[r²SCAN+rVV10] transjordanite (dinickel phosphide): mass per unit volume = 7.61 g cm⁻³, cohesive energy = 4.96 eV per atom, DOS at EF = 0.632 per eV per atom; vs measured: density 7.33 g/cm³ (hexagonal)
[PBEsol] Fe4Co3Ni (space group Im-3m, cubic): mass per unit volume = 8.67 g cm⁻³, E_compound − E_competing phases = 51 meV per atom, DOS at EF = 1.18 per eV per atom
[r2SCAN] LuCoC (space group P4_2/mmc, tetragonal): calculated bandgap energy = 0.00 eV
[r2SCAN] SnGe7P16(100) slab (space group P2/m, monoclinic), another cut: specific surface energy = 0.05 J/m²
[r²SCAN+U] LiMn2Fe3O8 (space group P4_32_12, tetragonal): bulk modulus = 163 GPa
[r2SCAN] NaLa2Sb3O11 (space group Pn-3, cubic): elastic shear modulus = 59 GPa, elastic modulus (E) = 152 GPa
[r²SCAN+rVV10] Mn2VS4 (space group Cmmm) (remark: the magnetic order is undecided): energy of the lowest non-ferromagnetic order relative to the ferromagnetic state = -25.7 meV per magnetic atom
[HSE06] LiAl(CO3)2·10H2O (space group P-1): calculated direct band gap = 7.04 eV
[r²SCAN+rVV10] Pt3GeSe5 (space group R-3m, rhombohedral): volume per atom = 20.5 Å^3/atom
[r2SCAN] KBa3La4V8O24 (space group P4/mmm): mass per unit volume = 6.30 g cm⁻³, E_compound − E_competing phases = 17 meV per atom, cohesive energy = 6.31 eV per atom, DOS at EF = 0.21 per eV per atom
[r2SCAN] Zr3Co3NiSn3 (space group P3m1, trigonal): ΔHf = -0.51 eV per atom
[r2SCAN] Mo6AgC (space group Cm): mass per unit volume = 9.84 g cm⁻³, E_compound − E_competing phases = 52 meV per atom, cohesive energy = 5.53 eV per atom, DOS at EF = 0.52 per eV per atom
[r2SCAN] Ba3ZrO5 (space group P4/ncc, tetragonal): ΔHf = -3.12 eV per atom
[r2SCAN] Y2CoNi9 (space group Immm, orthorhombic): mass per unit volume = 7.95 g cm⁻³, E_compound − E_competing phases = 10 meV per atom
[r2SCAN] CaBe4CN2 (space group R-3m): ΔHf = -0.84 eV per atom
[r2SCAN] Ca2Sc2O5 (space group Cmcm, orthorhombic): elastic shear modulus = 77 GPa, elastic modulus (E) = 198 GPa
[PBEsol+DMFT at 600 K with a fixed double counting, paramagnetic] TiMo4Mn3 (space group R-3m, rhombohedral), double counting: fixed, kelvin: 600: paramagnetic DMFT band gap = 0.0 eV, effective mass enhancement from dynamical mean-field theory = 1.50, linear specific-heat coefficient γ (DMFT, per f.u.) = 23.1 mJ/(mol K²), largest long-lived local moment along one axis in paramagnetic DMFT = 0.70 Bohr magnetons, largest equal-time local moment along one axis in DMFT = 2.12 Bohr magnetons
[r²SCAN+rVV10] MgZn2Be2Te5 (space group P222_1, orthorhombic): ΔHf = -0.58 eV per atom
[r2SCAN] Nb13V2O15 (space group P4/mmm): elastic shear modulus = 149 GPa, elastic modulus (E) = 372 GPa
[r²SCAN+U] CuCoScF7 (space group P1, triclinic): ΔHf = -2.95 eV per atom
[r²SCAN+rVV10] GeSi2Te5 (space group P-1): volume per atom = 33.8 Å^3/atom
[r²SCAN+rVV10] SnNb2O7 (space group P21/c): total magnetic moment per atom = 0.00 Bohr magnetons per atom
[r²SCAN+U] YMnInO5 (space group Pnma, orthorhombic): volume per atom = 11.9 Å^3/atom
[r²SCAN+rVV10] Co3AsP (space group Pmm2): ΔHf = -0.22 eV per atom